First-principles data

crystal, system, method, remark, ground-state q_Bader(Hf) [e], atoms-in-molecules (AIM) charge on Hf with the core vacancy present and its charge counted [e]
surface-hydroxylated m-HfO2(-111) (2.3 OH_t and 2.3 OH_br per nm²), "surface Hf atom (bonded to 6 O and H; 1.9 Å below the adsorbate-free surface's top heavy atom) beside intact adsorbed SiH3Cl, 0.76 nm⁻² coverage", r2SCAN on r2SCAN+rVV10 geometries, "partly dissociated, with a bond stretched by over 18%; at best metastable, as a reacted form is lower", 2.60, 2.73